Simulation summary

| compound | symmetry | theory | magnetic moment per atom [μB per atom] |
|---|---|---|---|
| K2Lu2SnO6 | Cmcm, orthorhombic | r²SCAN | 0.0 |